First-principles data

1. Ga4PN2Sb (I-42m, no. 121): r2SCAN density of states within about 0.2 eV of the Fermi level 0.132 states/eV per atom
2. Lu4NiCd (F-43m, no. 216): HSE06 (remark: doubtful: the step to a band edge, which was taken from another method's bands, may not hold here) calculated band gap 0.00 eV